{"formula": "intermetallic RuRh(10-11) slab", "sg": "P-3m1", "case": "9.0 Å slab", "xc": "HSE06 hybrid DFT", "work function φ [eV]": 4.6}
{"formula": "niobium ruthenium germanide NbRu3Ge2", "sg": "P4/mmm", "case": "(110) slab, 4.2 Å slab", "xc": "DFT (PBEsol)", "work function φ [eV]": 4.7}
{"formula": "Fe2CoPt3", "sg": "Cmmm", "case": "(010) surface, 5.7 Å film", "xc": "DFT (PBEsol)", "work function φ [eV]": 5.1}
{"formula": "AsSe3Ti3(11-20) slab", "sg": "P63/m", "case": "9.8 Å slab", "xc": "HSEsol", "work function φ [eV]": 4.4}
{"formula": "intermetallic MgNi5", "case": "(010) slab, about 11 Å thick, with palladium in place of the outermost nickel", "xc": "DFT (PBEsol)", "work function φ [eV]": 5.1}
{"formula": "Ru4RhAl5", "case": "(110) film, about 9 Å thick ({310} on the underlying cubic axes), with In for the outermost Al", "xc": "r2SCAN meta-GGA", "work function φ [eV]": 4.1}
{"formula": "intermetallic SrMg2Rh2(100) slab", "sg": "P4/mbm", "case": "7.8 Å slab", "xc": "r2SCAN meta-GGA", "work function φ [eV]": 3.8}
{"formula": "intermetallic AgCu7(110) slab", "sg": "P4/mmm", "case": "7.4 Å slab", "xc": "DFT-LDA", "work function φ [eV]": 4.7}